Calculated properties

clean (010) face of orthorhombic NiSi (Pnma, shortest axis b), surface Ni atom (bonded to 4 Si, and to C and Ni of the adsorbate; 0.3 Å above the adsorbate-free surface's top heavy atom) beside intact adsorbed Ni(CO)4, 0.89 nm⁻² coverage
functional: RPBE ΔSCF on r2SCAN+rVV10 geometries
remark: its lab check passed, but had no case like this; the thin slab distorts; the surface is metastable, as it has a lower form; partly dissociated, with a bond stretched by over 18%; its calibration, in a metal, may not carry over; at best metastable, as a reacted form is lower
Ni 2p3/2 core-level binding energy (CLBE, Fermi-level reference, aligned to one measured peak): 853.73 eV